r²SCAN+rVV10 predicts that Pb4Bi3 [R-3, No. 148] has a magnetic moment of 0.0 μB/atom.
r2SCAN predicts that Ag2MgGeTe4 [Pmn21] has a magnetic moment of 0.0 μB/atom.
r2SCAN predicts that Pt3Pb2S2 [R-3m, No. 166] has a magnetic moment of 0.0 μB/atom.
r2SCAN predicts that Rh2TeO6 [Pnnm, No. 58] has a magnetic moment of 0.0 μB/atom.